Calculated properties

r2SCAN+rVV10 gives one Pd adatom on free-standing monolayer 1H-MoS2 with two S vacancies, one per face at the closest possible separation, under 4% biaxial tensile strain (adsorption minimum, periodically repeated 79-atom sheet) an E_HOMO − E_vac (atom side) of -5.72 eV and a LUMO energy relative to the vacuum level on the atom's side of -5.01 eV.
HSE06+rVV10 on r2SCAN+rVV10 geometries gives single Ga atom on free-standing monolayer 1H-WSe2 with one Se of the top layer substituted by O (deposited from above, final relaxed position, 81 atoms in the periodic sheet) (remark: the spin state depends on the k-mesh) an E_HOMO − E_vac (atom side) of -3.71 eV and a LUMO energy relative to the vacuum level on the atom's side of -3.43 eV.
r2SCAN+rVV10 gives one V atom on a free-standing 1H-WS2 sheet with a WS3 vacancy complex cut from the top side, three S neighbours of the missing W being absent (deposited from above, final relaxed position, 77 atoms in the periodic sheet) an E_HOMO − E_vac (atom side) of -5.82 eV and a LUMO energy relative to the vacuum level on the atom's side of -5.53 eV.
HSE06+rVV10 on r2SCAN+rVV10 geometries predicts that single Ca atom on suspended single-layer 1T-HfSe2 with one V_Se in the top face (deposited from above, final relaxed position, 47 atoms in the periodic sheet) (remark: the spin state depends on the k-mesh) has an E_HOMO − E_vac (atom side) of -4.32 eV and a LUMO energy relative to the vacuum level on the atom's side of -4.06 eV.
HSE06+rVV10 on r2SCAN+rVV10 geometries predicts that one Mn atom on free-standing monolayer 1H-MoSe2 with two neighbouring empty Se columns (where it lands, in a periodic sheet of 77 atoms) has an E_HOMO − E_vac (atom side) of -5.49 eV and a LUMO energy relative to the vacuum level on the atom's side of -4.71 eV.
HSE06+rVV10 on r2SCAN+rVV10 geometries predicts that one Cd atom on a free-standing 1H-MoSe2 sheet with a MoSe3 vacancy complex cut from the top side, three Se neighbours of the missing Mo being absent (deposited from above, final relaxed position, 77 atoms in the periodic sheet) has an E_HOMO − E_vac (atom side) of -5.65 eV and a LUMO energy relative to the vacuum level on the atom's side of -4.59 eV.
HSE06+rVV10 on r2SCAN+rVV10 geometries predicts that isolated Sr atom on defective free-standing ML 1H-MoTe2 (one V_Te, upper Te sublayer) (deposited from above, final relaxed position, 62 atoms in the periodic sheet) has an E_HOMO − E_vac (atom side) of -4.78 eV and a LUMO energy relative to the vacuum level on the atom's side of -3.37 eV.
HSE06+rVV10 on r2SCAN+rVV10 geometries predicts that single Re atom on suspended single-layer 1T-PtS2 with one V_S in the top face (deposited from above, final relaxed position, 47 atoms in the periodic sheet) has an E_HOMO − E_vac (atom side) of -6.77 eV and a LUMO energy relative to the vacuum level on the atom's side of -4.15 eV.
HSE06+rVV10 on r2SCAN+rVV10 geometries predicts that one Ca atom on suspended single-layer 1H-WS2 with a pair of neighbouring V_S in the upper face (deposited from above, final relaxed position, 79 atoms in the periodic sheet) has an E_HOMO − E_vac (atom side) of -4.76 eV and a LUMO energy relative to the vacuum level on the atom's side of -3.76 eV.
HSE06+rVV10 on r2SCAN+rVV10 geometries predicts that isolated Ca atom on defective free-standing ML 1H-MoTe2 (one V_Te, upper Te sublayer) (deposited from above, final relaxed position, 62 atoms in the periodic sheet) has an E_HOMO − E_vac (atom side) of -4.91 eV and a LUMO energy relative to the vacuum level on the atom's side of -3.51 eV.
HSE06+rVV10 on r2SCAN+rVV10 geometries predicts that one Ta atom on free-standing monolayer 1H-MoSe2 with two neighbouring empty Se columns (where it lands, in a periodic sheet of 77 atoms) has an E_HOMO − E_vac (atom side) of -5.46 eV and a LUMO energy relative to the vacuum level on the atom's side of -4.56 eV.
r2SCAN+rVV10 gives single Pb atom on suspended single-layer 1T-PtSe2 with one V_Se in the top face (deposited from above, final relaxed position, 47 atoms in the periodic sheet) an E_HOMO − E_vac (atom side) of -5.31 eV and a LUMO energy relative to the vacuum level on the atom's side of -4.80 eV.
HSE06+rVV10 on r2SCAN+rVV10 geometries gives one Zr atom on free-standing monolayer 1H-WS2 with two neighbouring empty S columns (where it lands, in a periodic sheet of 77 atoms) an E_HOMO − E_vac (atom side) of -5.53 eV and a LUMO energy relative to the vacuum level on the atom's side of -4.15 eV.